DFT-LDA predicts that a slab model of the (001) surface of Li2AgSn2 (about 10 Å thick (on the ordered crystal's own axes), with Cd for the outermost Li) (remark: doubtful) has a D(E) averaged from about 0.2 eV below to about 0.2 eV above E_F of 0.532 states/eV per atom.
r2SCAN+rVV10 predicts that Pd2Ga(001) surface [Pnma] (11.7 Å film) (remark: doubtful: it includes the strain energy of another functional's geometry) has a surface energy γ of 1.86 J/m².
r2SCAN meta-GGA gives LuLa [P-6m2] a V/N of 33.6 Å^3/atom.
DFT (PBE) predicts that a slab model of the (0001) surface of nickel (Ni) (about 8 Å thick, with Cu for the outermost Ni) has a magnetic moment per atom of 0.24 Bohr magnetons per atom.
DFT (PBEsol) gives PdNiGe(100) surface [Pmn21] (7.8 Å film) a surface energy γ of 1.49 J/m².
GFN1-xTB (tight binding) predicts that Al6SbP2As3 [Cm] has a Hill-averaged shear modulus G_H of 30.02 GPa, a Young's modulus (Voigt–Reuss–Hill average) of 78.75 GPa and a highest Γ-point phonon frequency of the simulation cell of 422.7 1/cm.
DFT (PBEsol) predicts that a neutral Ga-on-Sc antisite defect in Sc2InGaO6 [P-3m1] (30-atom cell) has an average outward relaxation of the first-neighbor shell around the defect of -0.085 Å and a max. displacement of host atoms of 0.115 Å.
DFT (PBE) gives InGa2Sb2Bi(11-20) surface [P3m1] (6.7 Å film) a work function Φ of 4.26 eV.
r2SCAN meta-GGA predicts that the (110) surface plane of ditantalum pentoxide (Ta2O5) [Cmmm] (11.0 Å film) has a CBM depth below vacuum of 3.89 eV. Experiment gives Ta2O5 (phase not stated) an electron affinity of 3.3 eV.
PBE+D3(BJ) gives Sb2Ga2Se4TeS [Pm] a formation energy per atom of -0.33 eV/atom.
DFT (PBE) gives the neutral C interstitial in hexagonal yttrium disilicide (24-atom cell, Y-rich) (remark: doubtful: it includes the strain energy of another functional's geometry) an E_f of 1.72 eV.
DFT (PBEsol) predicts that Sc2Nb2AlGa3Sb4 [Cm] has a formation energy per atom of -0.34 eV/atom.